In2AuAlSb2P2 in P1, in the unit cell of In2GaAlSb2P2; r²SCAN; computed band gap 0.00 eV